Computed values

We ran r2SCAN+rVV10 on Sr4AsSe2 (Cmcm) and found that its net moment is 0.00 μB per atom.

When trigonal manganese(II) iodide (P-3m1, no. 164) is calculated with r2SCAN0 (remark: in its own antiferromagnetic order), the net moment is 0.00 μB per atom.

We ran vdW-DF3-opt2 on pyrite-type nickel disulfide (Pa-3, no. 205) (remark: in its own antiferromagnetic order) and found that its net moment is 0.00 μB per atom.

We ran r2SCAN+U+rVV10 on triclinic Fe(O2)F2 (P-1, no. 2) and found that its net moment is 0.00 μB per atom.

We ran r²SCAN on trigonal Ce2PH2Cl (P-3m1, no. 164) and found that its net moment is 0.00 μB per atom.

We ran r2SCAN+U+rVV10 on tetragonal Cs2NiI4 (P4/mmm, no. 123) and found that its net moment is 0.00 μB per atom.

When MgCoMn3O8 (Cm) is calculated with r2SCAN+U, the net moment is 0.46 μB per atom.

When cubic ordered Ba0.5Sr0.5In0.5Ga0.5 (F-43m, no. 216) is calculated with r²SCAN, the net moment is 0.00 μB per atom.

When orthorhombic Y3AlS (Pnma, no. 62) is calculated with r2SCAN+rVV10, the net moment is 0.00 μB per atom.

When CdGeIrO6 (P-31c) is calculated with r²SCAN, the net moment is 0.00 μB per atom.

We ran r²SCAN on orthorhombic Ti5VNi4 (Pmma, no. 51) and found that its net moment is 0.09 μB per atom.

When α-dysprosium is calculated with HSEsol (remark: 4f moments left out), the net moment is 0.63 μB per atom. Experimentally, it has a saturation moment per atom of 10.2 μB (0 K).

When monoclinic Y4N2S (C2/m, no. 12) is calculated with r²SCAN, the net moment is 0.00 μB per atom.

We ran r²SCAN on LaY2MgC (P4/mmm) and found that its net moment is 0.00 μB per atom.

When monoclinic Ba6RhSe2I3 (C2/m, no. 12) is calculated with r2SCAN+rVV10, the net moment is 0.00 μB per atom.

We ran r2SCAN+rVV10 on monoclinic Pd2VTe6 (C2/m, no. 12) and found that its net moment is 0.00 μB per atom.

When Ce2H4Se (R-3m) is calculated with r²SCAN, the net moment is 0.29 μB per atom.

When tetragonal BaIrSi (P4/nmm, no. 129) is calculated with r2SCAN+rVV10, the net moment is 0.00 μB per atom.

When triclinic Cs2AcPu3O12 (P-1, no. 2) is calculated with r²SCAN, the net moment is 0.17 μB per atom.

We ran r²SCAN on monoclinic Sr2Zn (C2/m, no. 12) and found that its net moment is 0.04 μB per atom.

When orthorhombic NaBa3O2 (Cmcm, no. 63) is calculated with r2SCAN+rVV10, the net moment is 0.00 μB per atom.

When monoclinic Co2MnO6 (C2/m, no. 12) is calculated with r2SCAN+U+rVV10, the net moment is 0.33 μB per atom.

We ran r2SCAN+rVV10 on Ba12As5N2 (C2/m) and found that its net moment is 0.00 μB per atom.

When tetragonal BaScPt (P4/nmm, no. 129) is calculated with r2SCAN+rVV10, the net moment is 0.00 μB per atom.